Calculated properties

LC-ωPBE predicts that a near-interface N dangling bond back-bonded to three Ga atoms in Al₂SiO₅/GaN(0001) (1.1 Å into the GaN from interface 2, the N face, (000-1), of GaN against Al2SiO5, total charge 0, reaction: among the atoms of N• + H2, a step that breaks N-H and forms N-H) (remark: one path at one site in one model; the dangling bond's spin starts on another atom; not checked against measurements) has an energy change from the isolated neutral dangling bond and gaseous H₂ to the initial state of 0.12 eV, an energy of the final state with respect to the neutral dangling bond plus free H₂ of 0.12 eV and a reaction energy for infinitely separated reactants and products of -0.42 eV.
rev-vdW-DF2 with spin-orbit coupling predicts that the SnSe₂ monolayer supported on a polar α-In₂Se₃-like Ga₂Se₃ monolayer (1x1 on 1x1, misfit strain in the polar layer, its P away from SnSe₂, 6-coordinate side at the interface) (remark: not checked against measurements) has an E_v(Γ) vs. top-surface vacuum level of -6.098 eV, a projected weight of the highest-energy valence band state on layer 1 from the bottom of 4 %, a projected weight of the highest-energy valence band state on layer 2 from the bottom of 96 %, a conduction-band minimum E_CBM at fractional position 0.96 along Γ→M, with the vacuum level above set to zero of -5.419 eV, a wavefunction weight on layer 1 from the bottom at the conduction band edge E_c of 18 % and a wavefunction weight on layer 2 from the bottom at the conduction band edge E_c of 82 %.
r2SCAN+rVV10//rev-vdW-DF2 gives PF₃ on the mixed cobalt/silicon-terminated CoSi (100) surface (remark: the same calculation in rev-vdW-DF2 missed its lab check on binding energies; the slab's lower magnetic state isn't used) a Gibbs adsorption energy within the harmonic approximation at 200 °C and 10 Pa of -0.94 eV, a Gibbs adsorption energy within the harmonic approximation at 300 °C and 10 Pa of -0.69 eV and a Gibbs adsorption energy within the harmonic approximation at 400 °C and 10 Pa of -0.45 eV.
DFT-HSE06 predicts that the H interstitial in zinc-blende SiGe (an ordered alloy, charge 0, spin 1/2, about C3v symmetry, nucleus: Si with 4 Ge at 2.40 to 2.42 Å, 2.41 Å from the atom with the most spin, mean of 3 alike) (remark: this charge is never the stable one; probably depends on the cell's size; sensitive to the k-mesh; the isotropic part lacks core polarization) has a ²⁹Si isotropic hyperfine coupling constant of -1.30 MHz and a b(²⁹Si) (A∥ = a + 2b) of -3.06 MHz.
DD-r2SCAN + one-dimensional multiphonon theory with HSE06 coupling gives a Ti-on-Hf substitution in baddeleyite-type hafnia (M_tot = 1 μ_B at q = +1, M_tot = 0 μ_B at q = 0) (remark: the carrier changes its orbital on the way; the host also self-traps holes; from an extrapolated curve; near or past the s-wave limit, so it only shows fast capture; such values missed their lab check badly, and real capture can be far faster) a hole-capture cross section of the 0 charge state at 300 K, direct multiphonon process of 2.3e-14 cm².
PBE0-D3(BJ) gives gaseous TaO(OH)3 a dipole moment of 0.09 D, a highest occupied molecular orbital eigenvalue, ε_HOMO of -9.38 eV, a calculated HOMO–LUMO gap of 8.70 eV, a zero-point vibrational energy (ZPVE) of 112.3 kJ mol⁻¹, a S°(298 K) of 349 J/(mol K) and a harmonic vibrational frequency of the most intense IR band of 3950 1/cm.
rev-vdW-DF2 predicts that cyclo[CCH₂CCHCHCHCHCH] on Si-terminated PtSi(011) (axes b < a < c) (remark: this method missed its lab check) has a formation energy (reference species: CH₄(g), H₂(g)) of 8.97 eV.
RPA+rSE@PBEsol//r2SCAN+rVV10 gives EtSH adsorbed on Si(100)-(2×1), with one OH and one H on each dimer, and every OH on the same side of the row (molecular adsorption, coverage 0.85 nm⁻²) (remark: not checked against measurements) a ΔE_ads (negative means binding) of -0.55 eV.